Computed values

Task: estimate the PBEsol result for Ca₂NiCoN₂ (Pmmm, orthorhombic).
Answer: site magnetic moment (max.) 0.80 μ_B, magnetic polarization J 0.00 T, Fermi-level spin polarization magnitude 0.00 % and energy change from FM to the most stable non-FM ordering -21 meV per magnetic atom

Task: estimate the r2SCAN result for Sc₂Fe₃Si₃ (P2₁/m, monoclinic) (remark: the magnetic order is undecided).
Answer: net magnetization 0.7 Bohr magnetons per atom

Q: What does r2SCAN give for the (110) Sc₃AlO surface (Pm-3m, cubic)?
A: The γ_surf is 1.6 J/m^2.

Task: estimate the r2SCAN result for Ca₂La₃Ge₅ (Cmcm, orthorhombic).
Answer: formation enthalpy -0.9 eV per atom

Q: What does r2SCAN give for ScZr₃N₅ (P2₁/m, monoclinic)?
A: The formation enthalpy is -1.8 eV per atom.

Task: estimate the r2SCAN+rVV10 result for CuInXeBr4 (I-4).
Answer: formation enthalpy -0.6 eV per atom

Q: What does r2SCAN+DMFT at 600 K with a fixed double counting give for Co₈Pd (I4/mmm, tetragonal) (double counting: fixed, bands: r2scan, kelvin: 600)?
A: The magnetic-ion character at the poorer band edge in DMFT, set to 0 if gapless or if a wide band determines the gap is 0.00 %.

Q: What does r2SCAN+rVV10 give for ordered Ta₀.₅Nb₀.₅Sb (P2₁/m, monoclinic)?
A: The mean atomic volume is 21 Å^3/atom.

Q: What does r2SCAN give for Mn₄C (Pm-3m, cubic)?
A: The G is 94 GPa and the elastic modulus (E) is 216 GPa.

Task: estimate the r2SCANh result for Ba₁₃Se₉S₃ (R3, rhombohedral).
Answer: mass fraction released as Se in the first step 27.4 %

Q: What does r2SCAN+U give for Ag2Fe2ZrO5 (P-1)?
A: The net magnetization is 0.0 Bohr magnetons per atom.

Task: estimate the r2SCAN result for Na₂Be₂Ni₇ScAl₁₂O₃₆ (Pm, monoclinic).
Answer: calculated bandgap energy 1.0 eV

Q: What does r2SCAN give for the (10-10) Na3As-type lithium phosphide surface?
A: The γ_surf is 0.6 J/m^2.

Task: estimate the r2SCAN+U result for WTc2O6 (P42/mnm) (no spin).
Answer: density ρ 8.18 g/cm^3 and electronic density of states at the Fermi level N(EF) 0.517 per eV per atom

Q: What does r2SCAN+U give for MnZrO₃ (P6₃cm, hexagonal)?
A: The bulk modulus B0 is 173 GPa.

Task: estimate the r2SCAN+U result for FeAlRh₂O₆ (P-6m2, hexagonal).
Answer: energy above the convex hull of competing phases 15 meV per atom